Calculated properties

Task: estimate the result of a mean-field microkinetic model on optB88-vdW//rev-vdW-DF2 (worse than guessing on published processes) for thermal atomic layer deposition of Rh on Rh(111) using [RhCl(CO)2]2 and CH3CH(CH3)OH (doses: 10 Pa for 2 s then 100 Pa for 10 s, with 5 s purges) (remark: this model missed its lab check; the model has no sink for the precursor's carbon, so any that stays limits growth; unlimited, CVD-like growth from an endless supply of gas).
Answer: net growth per cycle (GPC) of Rh at 400 °C 160 atoms/nm²